Calculated properties

Within r2SCAN meta-GGA, GaAl2Ag3Sc3Li3 in #44 (+1% biaxial strain in the (001) plane, other dimensions held) is found to have a mean distance to the nearest neighbour of 2.788 Å, a shortest distance from Ga to its first shell of neighbours of 2.783 Å and a longest distance from Ga to its first shell of neighbours of 2.836 Å. In2AgAsTe2 in #119 was studied in HSE06 hybrid DFT, where its theoretical band gap equals 0.51 eV. ZnGeS3 in #148 was studied in HSE06 hybrid DFT, where its theoretical band gap equals 1.93 eV. CsInS2 in R-3m was studied in r2SCAN meta-GGA, where its mean electron effective mass equals 0.24 electron masses.